{"formula": "BiK3Pu2Se6", "sg": "No. 12", "xc": "r2SCAN+rVV10", "net magnetic moment μ [μB/atom]": 0.0}
{"formula": "CNSn2V4", "sg": "No. 164", "xc": "r²SCAN", "net magnetic moment μ [μB/atom]": 0.0}